{"formula": "MgHfO3 (magnesium hafnate)", "sg": "R-3, #148", "case": "(10-11) slab, t_film = 17.5 Å", "xc": "HSEsol", "remark": "doubtful: it includes the strain energy of another functional's geometry", "E_surf [J/m^2]": 1.67}
{"formula": "MgYGe", "sg": "I4/mmm, #139", "case": "(001) slab, t_film = 15.1 Å", "xc": "AM05", "E_surf [J/m^2]": 1.01}
{"formula": "AgIn4", "sg": "I4/m, #87", "case": "(001) slab, t_film = 4.9 Å", "xc": "r²SCAN+SOC", "E_surf [J/m^2]": 0.42}
{"formula": "BaCdO2", "sg": "Pnma, #62", "case": "(001) slab, t_film = 17.9 Å", "xc": "optB88-vdW", "remark": "doubtful: it includes the strain energy of another functional's geometry", "E_surf [J/m^2]": 1.19}
{"formula": "MgScIrNi", "sg": "F-43m, #216", "case": "(110) slab, t_film = 6.6 Å", "xc": "PET-OMat-S (machine-learned potential)", "E_surf [J/m^2]": 1.47}
{"formula": "Pd2PtSn2", "sg": "Cmc21, #36", "case": "(100) slab, t_film = 4.3 Å", "xc": "LDA", "remark": "doubtful: it includes the strain energy of another functional's geometry", "E_surf [J/m^2]": 1.41}
{"formula": "SnNi2Se3", "sg": "P-3m1", "case": "(0001) surface, 10.1 Å film", "xc": "r2SCAN", "E_surf [J/m^2]": 0.25}
{"formula": "ZrPd2O6", "sg": "P-31m", "case": "(11-20) surface, 10.2 Å film", "xc": "r²SCAN+D3(BJ)", "E_surf [J/m^2]": 1.98}